TaNb2Ru5B2 (P4/mbm) was studied in r2SCAN meta-GGA, where its calculated band gap in the presence of spin-orbit coupling equals 0.00 eV. Ni₈In₂Se (P4/mmm, No. 123) was studied in HSE06 hybrid DFT, where its calculated band gap in the presence of spin-orbit coupling equals 0.00 eV. Within r2SCAN meta-GGA, PdTeS (C2/m, No. 12) is found to have a calculated band gap in the presence of spin-orbit coupling of 0.00 eV. Within r2SCAN meta-GGA, V3Rh2Pt (Imma) is found to have a calculated band gap in the presence of spin-orbit coupling of 0.00 eV. La₆Cu₅Au (Immm, No. 71) was studied in r2SCAN meta-GGA, where its calculated band gap in the presence of spin-orbit coupling equals 0.00 eV. Within HSE06 hybrid DFT, BiInS₂ (C2/m, No. 12) is found to have a calculated band gap in the presence of spin-orbit coupling of 0.00 eV. Within r²SCAN+rVV10, Th₂Al₂Se (R3̄m, No. 166) is found to have a calculated band gap in the presence of spin-orbit coupling of 0.00 eV. LaPdPtIn (P6₃mc, No. 186) was studied in r2SCAN meta-GGA, where its calculated band gap in the presence of spin-orbit coupling equals 0.00 eV. Within r2SCAN meta-GGA, Ba₆PdPtAu₂ (R3, No. 146) is found to have a calculated band gap in the presence of spin-orbit coupling of 0.00 eV. Sc2Zn3Sn3 (Pmmm) was studied in r2SCAN meta-GGA, where its calculated band gap in the presence of spin-orbit coupling equals 0.00 eV. Ba₂PdAu₃Sb₄ (P4̄m2, No. 115) was studied in r²SCAN+rVV10, where its calculated band gap in the presence of spin-orbit coupling equals 0.00 eV. Within r2SCAN meta-GGA, Co2Ni4Pt3 (C2/m) is found to have a calculated band gap in the presence of spin-orbit coupling of 0.00 eV.